| Formula | Space group | experiment | Method | Remark | ΔHf [eV per atom] |
|---|---|---|---|---|---|
| TaGaPb₄O₈ | Cmmm | - | MACE-MPA-0 (machine-learned potential) | - | -1.8 |
| NiCuMn₂Se₄ | P-42m | - | optB88-vdW | doubtful: it includes the strain energy of another functional's geometry | -0.3 |
| C₁₀H₁₀AuN₂S₈ | P-1 | - | rVV10 | - | 0.0 |
| InCsAs | C2/m | - | HSE06 | doubtful: it includes the strain energy of another functional's geometry | -0.5 |
| BaCaY2O8 | Cm | - | MACE-MPA-0 (machine-learned potential) | - | -2.5 |
| Ti3Cr2C2N3 | I4mm | - | r2SCAN | - | -1.2 |
| CrRh4NiAl2 | P4/mmm | - | BEEF-vdW | - | -0.5 |
| CoCrGe | P6₃/mmc | - | PET-OMat-S (machine-learned potential) | - | -0.1 |
| PtHf₃Se₈ | P-3m1 | - | LDA | doubtful: it includes the strain energy of another functional's geometry | -1.1 |
| PtTiTe₄ | P2/m | - | SOGGA | doubtful: it includes the strain energy of another functional's geometry | -0.4 |
| HgCs | P-1 | - | HSE06 | - | -0.2 |
| Re₈V | I4/mmm | - | mBEEF | doubtful: it includes the strain energy of another functional's geometry | 0.2 |
| Co7Pb | I4/mmm | - | LDA | doubtful: it includes the strain energy of another functional's geometry | 0.3 |
| SnC₉Si₂ | P-4m2 | - | PET-OMAD-S (machine-learned potential) | - | 0.7 |
| Hf₂AlLiO₆ | Pmm2 | - | r2SCAN | - | -3.2 |
| IrFeTaTi | F-43m | - | BLYP | doubtful: it includes the strain energy of another functional's geometry | -0.5 |
| SrCaLa4O8 | Amm2 | - | r2SCAN | - | -3.5 |
| TaScN₂O | Fmmm | - | PBEsol | - | -1.8 |
| CuCo₃AlTa | R3m | - | PBEsol | - | -0.2 |
| Ti6ZnBi2 | P-62m | - | SOGGA11 | - | -0.3 |
| MnZn₂PN₄ | Amm2 | - | LDA | doubtful: it includes the strain energy of another functional's geometry | -0.5 |
| PdRb₂BrCl₂I | Amm2 | - | WC | doubtful: it includes the strain energy of another functional's geometry | -1.3 |
| SnPb₂MgTe₄ | P2/m | - | optB88-vdW | doubtful: it includes the strain energy of another functional's geometry | -0.5 |
| Ga₆Nb₅ | Cmmm | - | r2SCAN | - | -0.3 |
| BaSiBr₆ | Fm-3m | - | PET-MAD-S 1.6 (machine-learned potential) | - | -1.3 |
| IrRbCs₂O₆ | Fm-3m | - | MACE-MPA-0 (machine-learned potential) | - | -1.2 |
| tin ditelluride | P6₃mc | - | r2SCAN+rVV10 | - | -0.1 |
| Cd₃PbS₄ | Cc | - | PET-OMAD-S+D3(BJ) (machine-learned potential) | - | -0.6 |
| Cu₃P₂O₈ | P-1 | formation enthalpy -2231.4 kJ/mol (298 K) | r2SCAN | not the ground state | -1.7 |
| GaWI₆ | F-43m | - | PBEsol | - | -0.2 |
| ScPt5Sb | P4/mmm | - | rMS-RPBEl | - | -0.8 |
| RuTaLiSi | F-43m | - | HSE06 | - | -0.6 |